First-principles data

Q: What does r2SCAN-D4//ωB97X-D3(BJ) give for the gas-phase dissociative ionization e⁻ + Ti(NMe2)3(O2CH) → Ti(NMe2)3⁺ + O2CH + 2 e⁻ (remark: not checked against measurements)?
A: The thermochemical threshold Eth(0 K) is 10.30 eV.

Q: What does CCSD(T)//ωB97X-D3(BJ) give for the Y(NCO)₂⁻ + NCO channel of dissociative attachment to Y(NCO)₃ in the gas phase (remark: not checked against measurements)?
A: The thermochemical threshold Eth(0 K) is 3.55 eV.

Task: estimate the B2GP-PLYP-D3(BJ)//ωB97X-D3(BJ) result for the gas-phase dissociative electron attachment e⁻ + Sc(tBu)Cl2 → ScCl2 + tBu⁻ (remark: not checked against measurements).
Answer: thermochemical threshold Eth(0 K) 2.94 eV

Task: estimate the r2SCAN-D4//ωB97X-D3(BJ) result for the gas-phase dissociative ionization e⁻ + YH(OiPr)2 → YH(OiPr) + OiPr⁺ (rearranged) + 2 e⁻ (remark: not checked against measurements).
Answer: thermochemical threshold Eth(0 K) 10.44 eV

Q: What does CCSD(T)//ωB97X-D3(BJ) give for the gas-phase ion-pair formation e⁻ + CuCl(py) → Cu(py)⁺ + Cl⁻ + e⁻ (py: pyridine) (remark: not checked against measurements)?
A: The thermochemical threshold Eth(0 K) is 6.98 eV.

Task: estimate the B2GP-PLYP-D3(BJ)//ωB97X-D3(BJ) result for the gas-phase dissociative electron attachment e⁻ + Cu(Me-amd)2 → Cu(Me-amd)⁻ (rearranged) + Me-amd (Me-amd: N,N'-dimethylacetamidinato) (remark: not checked against measurements).
Answer: thermochemical threshold Eth(0 K) 1.58 eV

Task: estimate the ωB97M-V//ωB97X-D3(BJ) result for the gas-phase ion-pair formation e⁻ + CrO2(OiPr)2 → CrO(OiPr)2⁺ + O⁻ + e⁻ (remark: not checked against measurements; the double hybrid and the other functionals disagree).
Answer: thermochemical threshold Eth(0 K) 10.79 eV

Task: estimate the r2SCAN-D4//ωB97X-D3(BJ) result for the gas-phase ion-pair formation e⁻ + CrO2(OH)(OiPr) → CrO(OH)(OiPr)⁺ + O⁻ + e⁻ (remark: not checked against measurements; the double hybrid and the other functionals disagree).
Answer: thermochemical threshold Eth(0 K) 11.84 eV